CrFeRh14 (P4/mmm), Ru substituting for Rh (site 2 of 5), 1 in 28
functional: PET-OMat-S (machine-learned potential)
substitution energy: 0.13 eV

orthorhombic CuSrO<sub>2</sub>, substitutional tungsten on the copper site, 1 of 8 replaced
functional: DFT (r2SCAN)
substitution energy: -0.96 eV

La2ZnPtO6 (P21/c), S substituting for O (site 3 of 3), 1 in 24
functional: DFT (PBEsol)
substitution energy: 2.88 eV

Ba3Ti4O9 (R-3m), Cs substituting for Ba (12-fold site), 1 in 6
functional: SevenNet-l3i5 (machine-learned potential)
substitution energy: 1.99 eV

La3GaO (R-3m), S substituting for O, 1 in 7
functional: DFT (LDA)
remark: doubtful: it includes the strain energy of another functional's geometry
substitution energy: 3.59 eV

BiSnSe (P3m1, #156), substitutional indium on the bismuth site (next to 3 Bi and 3 Se), 1 of 8 replaced
functional: DFT (LDA)
remark: doubtful: it includes the strain energy of another functional's geometry
substitution energy: 0.22 eV

AlFe<sub>4</sub>Si<sub>3</sub> (P4/mmm, #123), substitutional zinc on the aluminum site, 1 of 4 replaced
functional: DFT (LDA)
remark: doubtful: it includes the strain energy of another functional's geometry
substitution energy: 1.47 eV

PtLaMg (P4/nmm, #129), substitutional gold on the platinum site, 1 of 8 replaced
functional: TM
substitution energy: 0.70 eV